Simulation summary

1. Ti2TaMo3(010) slab (Cmmm), 6.9 Å film: DFT-PBEsol specific surface energy 2.56 J/m²
2. ordered In0.5Ga0.5Se, free-standing 2D crystal: DFT-PBEsol (remark: doubtful) ionization potential (IP) 5.97 eV